[DFT-r2SCAN] LaCu2Ge2 (space group I4/mmm), (112) surface: work function = 4.01 eV
[r2SCAN+rVV10] orthorhombic Th3RuTe2 (space group Cmcm), (111) surface: work function = 3.26 eV
[DFT-PBEsol] cubic Ti6PtSb (space group Pm-3), (111) surface: work function = 3.52 eV
[DFT-r2SCAN] orthorhombic Ti3CSb (space group Cmcm), (011) surface: work function = 3.69 eV
[DFT-r2SCAN] rhombohedral Ti6VO12 (space group R-3), (21-31) surface: work function = 3.94 eV
[DFT-r2SCAN] orthorhombic Sc6Rh2Sn (space group Immm), (111) surface: work function = 3.60 eV
[r2SCAN+rVV10] tetragonal LaPt3As (space group P4/nmm), (100) surface: work function = 4.04 eV
[DFT-r2SCAN] palladosilicide (Pd2Si), (20-21) surface: work function = 4.76 eV; vs experimental value: Pd2Si (P-62m): work function 5.1 eV (approximate mid-value of reported values)
[r2SCAN+rVV10] tetragonal Rh2NbIn (space group I4/mmm), (111) surface: work function = 4.38 eV
[DFT-r2SCAN] CeRh3B2 (space group P6/mmm), (21-31) surface: work function = 3.75 eV
[DFT-r2SCAN] orthorhombic Ni3B (space group Pnma), (301) surface, without spin polarization: work function = 5.00 eV
[r2SCAN+rVV10] orthorhombic Sc2Ge (space group Pnma), (013) surface: work function = 3.62 eV
[DFT-r2SCAN] hexagonal Zr2CBi (space group P63/mmc), (0001) surface: work function = 4.70 eV
[DFT-r2SCAN] monoclinic Fe5Co4Ge (space group C2/m), (510) surface: work function = 4.81 eV
[DFT-r2SCAN] monoclinic Ni3Cu4Zn (space group C2/m), (101) surface: work function = 4.94 eV
[DFT-r2SCAN] TbCoC2 (space group Amm2), (100) surface, no spin: work function = 2.19 eV
[DFT-r2SCAN] alpha-Ca, (111) surface: work function = 3.05 eV; vs experimental value: Ca (Fm-3m): work function 2.8 eV (polycrystal)
[DFT-r2SCAN] tetragonal TiRh4Be3 (space group P4/mmm), (312) surface: work function = 4.37 eV
[DFT-r2SCAN] monoclinic W15FeB16 (space group C2), (001) surface: work function = 4.66 eV
[r2SCAN+rVV10] orthorhombic TlAuBr3 (space group Cmc21), (010) surface: work function = 6.02 eV
[DFT-r2SCAN] orthorhombic TiRhGe (space group Pnma), (112) surface: work function = 4.59 eV
[DFT-r2SCAN] tetragonal SrCdAl3 (space group I-4m2), (110) surface: work function = 3.75 eV
[DFT-r2SCAN] tetragonal Sc2PdCu (space group P4/mmm), (110) surface: work function = 3.56 eV
[DFT-r2SCAN] orthorhombic Nb3SiC (space group Cmcm), (130) surface: work function = 4.33 eV
[r2SCAN+rVV10] UPt8 (space group I4/mmm), (411) surface: work function = 4.95 eV
[r2SCAN+rVV10] CrB-type LaGa, (010) surface: work function = 2.63 eV
[DFT-r2SCAN] cubic WMo (space group Fd-3m), (111) surface: work function = 4.11 eV
[DFT-r2SCAN] HfNb2C2 (space group Immm), (011) surface: work function = 3.55 eV
[DFT-r2SCAN] CsNdCuTe3 (space group Cmcm), (010) surface: work function = 2.75 eV
[DFT-r2SCAN] Cr3Si-type Mo3Al, (111) surface: work function = 4.10 eV
[DFT-r2SCAN] orthorhombic YPd4Si2 (space group Pnma), (101) surface: work function = 4.19 eV
[r2SCAN+rVV10] tetragonal Sr5Ge3 (space group I4/mcm), (112) surface: work function = 2.24 eV